1. BaSrSi4 (P-3m1), In substituting for Si (site 1 of 2), 1 in 16: MACE-MPA-0 (machine-learned potential) substitution energy 0.28 eV
2. iridium(IV) sulfide (Pnma), As on the S site (site 4 of 4), sublattice concentration 1/32: revPBE (remark: doubtful: it includes the strain energy of another functional's geometry) substitution energy 1.04 eV
3. In2Ga3AlN6 (Cm), Sn substituting for In (site 2 of 2), 1 in 6: PET-OMAD-S (machine-learned potential) substitution energy 0.11 eV
4. tantalum ditelluride (P6<sub>3</sub>/mmc), Se on the Te site, sublattice concentration 1/16: r2SCAN+rVV10 (remark: doubtful: it includes the strain energy of another functional's geometry) substitution energy -0.95 eV
5. CdZnSeS (Pmm2), As on the S site, sublattice concentration 1/8: MACE-MPA-0+D3(BJ) (machine-learned potential) substitution energy 1.78 eV
6. Mg-Ga compound MgGa<sub>3</sub> (P6<sub>3</sub>/mmc), Al on the Mg site, sublattice concentration 1/6: PET-MAD-S 1.6 (machine-learned potential) substitution energy 0.65 eV
7. scandium indium aluminum nitride (ScIn<sub>2</sub>AlN<sub>4</sub>) (P-42m), Hg on the Al site, sublattice concentration 1/4: DFT-LDA (remark: doubtful: it includes the strain energy of another functional's geometry) substitution energy 6.18 eV
8. Ge<sub>3</sub>Si<sub>3</sub>N<sub>8</sub> (P-6), Ga on the Ge site, sublattice concentration 1/6: revPBE (remark: doubtful: it includes the strain energy of another functional's geometry) substitution energy 0.40 eV
9. nickel diantimonide (Pnnm), Pb on the Sb site, sublattice concentration 1/16: MS2 (remark: doubtful: it includes the strain energy of another functional's geometry) substitution energy 0.50 eV
10. calcium magnesium fluoride (CaMgF<sub>4</sub>) (P4/mmm), Na on the Ca site, sublattice concentration 1/4: vdW-DF2 (remark: doubtful: it includes the strain energy of another functional's geometry) substitution energy 6.81 eV
11. FeOCl-type titanium nitride iodide, Br on the I site, sublattice concentration 1/8: DFT-LDA (remark: doubtful: it includes the strain energy of another functional's geometry) substitution energy -0.54 eV
12. Ti-Nb-Ru-Al compound Ti<sub>2</sub>NbRu<sub>4</sub>Al (R-3m), Pb on the Al site, sublattice concentration 1/4: AM05 (remark: doubtful: it includes the strain energy of another functional's geometry) substitution energy 2.70 eV
13. WC-type niobium mononitride (P-6m2), Ti on the Nb site, sublattice concentration 1/18: DFT (PBEsol) substitution energy -0.56 eV
14. InGaSeTe (P3m1), Sb on the Te site (next to 3 Ga), sublattice concentration 1/8: MACE-MPA-0+D3(BJ) (machine-learned potential) substitution energy 0.97 eV
15. SnSi<sub>3</sub>C<sub>2</sub>Ge<sub>2</sub> (P3m1), Sb on the Sn site, sublattice concentration 1/4: PET-OMat-S (machine-learned potential) substitution energy 1.21 eV
16. Ga5PAs4 (Cm), Si substituting for As (site 1 of 4), 1 in 20: r2SCAN meta-GGA (remark: doubtful) substitution energy 1.57 eV